We ran PET-OMAD-S (machine-learned potential) on ZnPtHfMg (P4₂/mmc) (ε_biax = +2.4% in the (001) plane) and found that its volume per atom is 17.0 Å3/atom.

When C₂Cl₄N₃P (Cmcm) is calculated with GW (G0W0 from PBEsol), the calculated band-gap energy is 6.13 eV.

We ran optB86b-vdW on In₂Ru₈Sc₅Hf (P2/m) and found that its calculated band-gap energy is 0.00 eV.

We ran WC on PbZrSn₂O₆ (P4mm) (under 2.5 GPa) and found that its calculated smallest direct gap is 2.277 eV.